Formula & Symmetry & Case & Method & Result & observed \\
\hline
orthorhombic MgO4Sn3 & Pmm2, no. 25 & sheet, 1 monolayer & r²SCAN+D3(BJ) & formation energy per atom -1.60 eV atom⁻¹ & - \\
rhombohedral antimony(III) iodide & R-3, no. 148 & Ge incorporated on the Sb sublattice, 1-in-8 doping, with -0.5% equibiaxial strain parallel to (0001) & PBE0 & calculated width of the largest electronic gap close to EF 2.120 eV; calculated energy gap between occupied and unoccupied states 1.304 eV; net spin magnetic moment per cell 1 μ_B; highest spin magnetic moment among all atomic sites 0.165 μ_B & undoped SbI3 (R-3): band gap = 2.3 eV \\
diamond cubic elemental silicon & - & (111) surface, H-capped slab of thickness 15.7 Å & PBE & calculated electronic band gap 0.89 eV & bulk Si (diamond structure, Fd-3m): band gap = 1.1 eV (0 K) \\
monoclinic GeN2OSi & Cm, no. 8 & (010) surface, 6.0-Å-thick slab & PBE+D3(BJ) & conduction band minimum below the vacuum level 4.75 eV & - \\